Calculated properties

crystal	system	functional	remark	result
O3 on Ru(10-15) in the presence of preadsorbed EtCp (1.8 ligands/nm²)	slab cell with a surface area of 1.69 nm²	r2SCAN+rVV10//rev-vdW-DF2	the same calculation in rev-vdW-DF2 missed its lab check on clean surfaces; includes a transfer of charge that depends on the cell, and is probably overstated; an adsorbed state may be short-lived; only a state on top of the layer, and a chemisorbed one may have been missed; it may split as it lands	adsorption energy (negative if bound) -1.26 eV
surface decomposition of CH2CHCC* to CHCHCC* + H* on the Al termination of Ni2Al3(10-11)	-	r2SCAN+rVV10//rev-vdW-DF2	the same calculation in rev-vdW-DF2 missed its lab check	activation barrier from the adsorbed reactant 1.47 eV
indium zinc oxide (amorphous, 1 In per 2 Zn)	Zn atom (bonded to 4 O; 3.23 Å from the defect) at interstitial H (charge -1; as a hydroxyl; nearest metals Zn at 2.5 Å, Zn at 2.5 Å, In at 2.7 Å, In at 2.9 Å and Zn at 3.0 Å)	r²SCAN	such values missed their lab check; a learned potential made the glass; it may ionize in a larger cell; metals trap two of the electrons, and in HSE06 such forms are almost never as stable as charge +1; includes a lasting rearrangement of the glass	quadrupole coupling C_Q of ⁶⁷Zn -30.7 MHz; field-gradient asymmetry η 0.59
gaseous RuH2(PF3)2	name: dihydridobis(trifluorophosphine)ruthenium	G0W0@ωB97X-D3(BJ)//ωB97X-D3(BJ)	not checked against measurements	binding energy of occupied level 13 (counted from the highest, with levels of like energy grouped) 22.5 eV; binding energy of occupied level 14 (counted from the highest, with levels of like energy grouped) 38.2 eV; binding energy of occupied level 15 (counted from the highest, with levels of like energy grouped) 39.7 eV